Computed values

near-interfacial V_O in an amorphous Y₂O₃/SiO₂ bilayer, both layers amorphous, 4.3 Å into the amorphous SiO2 from interface 1, at a site bonded to 2 Si / HISS (remark: one site in one model; not converged with the cell's size; the same calculation in HSE06 missed its lab check) / ε(+2/0) − E_VBM, a-Y₂O₃: 2.08 eV